Computed values

r2SCAN+rVV10 run on hexafluoroacetylacetone (enol) adsorbed on fluorinated rutile TiO2(110), with 5.2 terminal F and 5.2 bridging F per nm², associative (non-dissociative) adsorption at 0.87 nm⁻² (remark: the surface is metastable, as it has a lower form) finished: energy cost of deforming the surface to its adsorbed geometry = 0.01 eV, adsorbate preparation energy = 0.01 eV, E_int between the deformed adsorbate and surface = -0.61 eV, change in nonlocal dispersion energy on adsorption = -0.46 eV
r2SCAN+rVV10 run on CO adsorbed on hydroxylated α-Al2O3(0001), with 5.1 terminal OH and 5.1 bridging OH per nm², coverage 0.73 per nm², intact finished: energy cost of deforming the surface to its adsorbed geometry = 0.07 eV, adsorbate preparation energy = 0.00 eV, E_int between the deformed adsorbate and surface = -0.38 eV, change in nonlocal dispersion energy on adsorption = -0.13 eV, change in zero-point vibrational energy on adsorption = 0.05 eV, highest adsorbate harmonic frequency = 2189 cm^-1
r2SCAN+rVV10 run on HfCp(NMe2)3 adsorbed on GaN(0001), with OH on three in four of the top Ga atoms and H2O on the rest, associative (non-dissociative) adsorption at 0.95 nm⁻² (remark: the slab has an unscreened polarization field; the surface is metastable, as it has a lower form) finished: energy cost of deforming the surface to its adsorbed geometry = 0.11 eV, adsorbate preparation energy = 0.16 eV, E_int between the deformed adsorbate and surface = -1.05 eV, change in nonlocal dispersion energy on adsorption = -0.66 eV
r2SCAN+rVV10 run on iPrOH adsorbed on hydroxylated bixbyite In2O3(111), with 3.4 bridging OH per nm², associative (non-dissociative) adsorption at 0.56 nm⁻² finished: energy cost of deforming the surface to its adsorbed geometry = 0.23 eV, adsorbate preparation energy = 0.09 eV, E_int between the deformed adsorbate and surface = -1.64 eV, change in nonlocal dispersion energy on adsorption = -0.34 eV
r2SCAN+rVV10 run on CH4/β-Si3N4(10-10) adsorption system, bare surface, associative (non-dissociative) adsorption at 0.76 nm⁻² finished: energy cost of deforming the surface to its adsorbed geometry = 0.04 eV, adsorbate preparation energy = 0.02 eV, E_int between the deformed adsorbate and surface = -0.32 eV, change in nonlocal dispersion energy on adsorption = -0.11 eV, change in zero-point vibrational energy on adsorption = 0.03 eV, highest adsorbate harmonic frequency = 3165 cm^-1
r2SCAN+rVV10 run on NMe3 adsorbed on bare monoclinic HfO2(-111), coverage 0.76 per nm², intact finished: energy cost of deforming the surface to its adsorbed geometry = 0.33 eV, adsorbate preparation energy = 0.07 eV, E_int between the deformed adsorbate and surface = -1.94 eV, change in nonlocal dispersion energy on adsorption = -0.46 eV